Formula, Symmetry, Method, V/N [Å³ per atom]
MoTa4, I4/mmm, r2SCAN, 17